First-principles data

ordered Ta0.5Nb0.5(1 1 3) slab in Cmmm, #65 by r²SCAN → work function 3.9 eV
Cu3TaSe3S in R3m, #160 by r²SCAN → volume 22 Å³/atom
SmSbS(1 1 1) slab in P4/nmm, #129 by r²SCAN → work function 4.0 eV
Ho2O2S in P-3m1, #164 by Boltzmann equation in the hybrid HSE06 → share of the lattice thermal conductivity that is tunnelling between modes at 300 K by the Boltzmann equation in HSE06 0.64 %, ratio of the best direction's lattice thermal conductivity to the worst's at 300 K by the Boltzmann equation in HSE06 1.51, lattice thermal conductivity in its worst direction at 300 K by the Boltzmann equation in HSE06 10.92 W/(m K), mean width of the phonons, as a share of their frequency, at 300 K by the Boltzmann equation in HSE06 1.13 %, mean lattice thermal conductivity in HSE06 at 300 K 14.65 W/(m K)
Cu2MnTe3 in P21/m, #11 by r²SCAN → largest atomic moment 3.90 μB, magnetisation 0.28 T, size of the spin polarisation at Fermi level 54 %, lead of parallel spins over the best other order 17 meV per magnetic atom
Sc5Ag2Si8 in Imm2, #44 by r²SCAN → volume 17 Å³/atom
orthorhombic NdCoO3 in Pnma by r²SCAN → density 7.75 g/cm³, energy above competing phases -45 meV/atom [lab value: density = 7.738 g/cm³ (perovskite, from unit-cell volume)]
ZnGeAsP in I212121 by perturbation theory (r2SCAN) → electronic permittivity, as AMSET was given it 11.8
Ba2Ta15O32 in R-3 by r²SCAN → density 9.30 g/cm³, energy above competing phases -17 meV/atom, cohesive energy 7.39 eV/atom, states at Fermi level 0.20 per eV per atom
Ce4As3 in I-43d, #220 by r²SCAN → formation energy -1.5 eV/atom
AgZn2InTe4 in I-42m, #121 by a thermal average over PBEsol's bands (fitted to HSE06's, with spin-orbit coupling) → electrons' conductivity mass on HSE06's bands 0.113 mₑ
Gd6NiTe2 in P-62m by r²SCAN → largest atomic moment 7.48 μB, magnetisation 2.25 T, size of the spin polarisation at Fermi level 12 %, lead of parallel spins over the best other order 31 meV per magnetic atom